First-principles data

bare, unpassivated amorphous InGaZnO4, In atom (in C4H10In; bonded to 2 C, and to 2 O of the surface) of reacted InEt3 (split into C4H10In (on O) and C2H5 (on In)), at a coverage of 0.86/nm²; PBEsol ΔSCF on r2SCAN+rVV10 geometries (remark: its lab check passed, but had no case like this; one small patch, and a learned potential made the glass; other products may be lower); core-level In 3d5/2 binding-energy shift (relative to the substrate's own line): -0.15 eV